First-principles data

formula	system	theory	remark	¹⁷O quadrupolar coupling constant C_Q [MHz]	electric field gradient asymmetry parameter
amorphous InGaZnO4 of low density (5.53 g/cm³)	O atom (bonded to 1 In, 1 Ga and 2 Zn; 3.76 Å from the defect) at an O vacancy holding one H (charge +1; as H on metal; the missing O was bonded to 1 Ga and 2 Zn; nearest metals Ga at 1.7 Å, Zn at 2.0 Å, Ga at 3.0 Å, Zn at 3.1 Å and Ga at 3.7 Å)	DFT-r2SCAN	such values missed their lab check; a learned potential made the glass	2.27	0.60